- MnPt7 [I4/mmm, no. 139]: mBEEF DOS near E_F (about ±0.4 eV) 1.042 states/eV per atom, maximum spin magnetic moment on a single atom 4.200 μB
- Fe6Mn3PdNi2 [P4/mmm], on the lattice of Fe6Pt3PdNi2: HSE06 hybrid DFT DOS near E_F (about ±0.4 eV) 0.436 states/eV per atom, spin polarization near the Fermi level -53.13 %, maximum spin magnetic moment on a single atom 3.774 μB
- BaSrZrTaO6 [P4/nmm, no. 129]: HSE06 hybrid DFT DOS near E_F (about ±0.4 eV) 0.173 states/eV per atom
- Sn3Zn3Se5Te [P4mm]: GGA-PBEsol DOS near E_F (about ±0.4 eV) 0.217 states/eV per atom